Simulation summary

* Ru thermal ALD on Ru(0001) with RuCl₄ as the precursor and H₂ as the co-reactant, doses: 10 Pa for 2 s then 100 Pa for 10 s, with 5 s purges: a mean-field microkinetic model on optB88-vdW//rev-vdW-DF2 (worse than guessing on published processes) (remark: this model missed its lab check; unlimited, CVD-like growth from an endless supply of gas) net GPC (Ru, 300 °C) 2.2 atoms/nm², net GPC (Ru, 400 °C) 23 atoms/nm²